Simulation summary

Task: estimate the the RPA on the volume (on r²SCAN's orbitals) result for MgCdZn2S4 (I-42m).
Answer: RPA atomic volume 21.63 Å^3/atom

Q: What does DFT-r2SCAN give for the (110) surface plane of TlO(OH) (Pmn21)?
A: The surface energy per unit area is 0.71 J m-2.

Task: estimate the DFT-r2SCAN result for the (010) surface plane of Mo3CoB3 (Cmcm) (treated as non-magnetic).
Answer: surface energy per unit area 3.37 J m-2

Q: What does r²SCAN+rVV10 give for CaCd2O3 (Imm2)?
A: The volume is 16.5 Å^3/atom.